DFT results

NbVO5 in P4/nmm, (100) surface, 10.2 Å film
functional: hybrid DFT (HSE06)
surface energy γ: 0.68 J/m²

magnesium orthosilicate(001) surface in Fddd, film 8.1 angstroms in thickness
functional: rigid-ion Morse (force field)
surface energy γ: 1.41 J/m²

CaHf4Zn5(110) surface in P4/mmm, film 9.4 angstroms in thickness
functional: PET-OMAD-S (machine-learned potential)
surface energy γ: 1.51 J/m²

SrCaAu2Zn2(11-20) surface in P-3m1, film 4.5 angstroms in thickness
functional: HSE12s
remark: doubtful: it includes the strain energy of another functional's geometry
surface energy γ: 0.75 J/m²

Cs2WO2F4(010) surface in C2/m, film 6.1 angstroms in thickness
functional: r2SCAN+rVV10
remark: doubtful: it includes the strain energy of another functional's geometry
surface energy γ: 0.29 J/m²

InAl3P2Sb2 in P3m1, (11-20) surface, 6.3 Å film
functional: DFT-PBEsol
surface energy γ: 0.62 J/m²

Mo5Ag(100) surface in P2/m, film 8.0 angstroms in thickness
functional: EAM (force field)
surface energy γ: 2.43 J/m²

Ba4Zn2In(11-20) surface in R-3m, film 8.6 angstroms in thickness
functional: DFT (r2SCAN)
surface energy γ: 0.43 J/m²